DFT results

r2SCAN gives WRe₂Al (Fm-3m) a magnetization M of 0.0 μB/atom.
r2SCAN+rVV10 predicts that NaGeS2 (R-3m) has a magnetization M of 0.0 μB/atom.
r2SCAN+U predicts that NaVWO₆ (F-43m) has a magnetization M of 0.0 μB/atom.
r2SCAN predicts that NiAs-type PtSb has a magnetization M of 0.0 μB/atom.
r2SCAN gives CuSbTe (Pnma) a magnetization M of 0.0 μB/atom.
HSEsol gives Mg₂TaN₃ (Cmc2₁) a magnetization M of 0.0 μB/atom.
r2SCAN gives spinel zinc rhodium oxide a magnetization M of 0.0 μB/atom.
r2SCAN gives Ba₄CoOs₂O₁₂ (R-3m) (remark: the magnetic order is undecided) a magnetization M of 0.0 μB/atom.
revTPSS predicts that Y3HfInAlSi4 (Pm) has a magnetization M of 0.0 μB/atom.
r2SCAN+D4 predicts that GaBr (gallium(I) bromide) (Cmcm) has a magnetization M of 0.0 μB/atom.
r2SCAN predicts that ZrGe₃ (Cmcm) has a magnetization M of 0.0 μB/atom.
rev-vdW-DF2 gives WN2H (P3m1) a magnetization M of 0.0 μB/atom.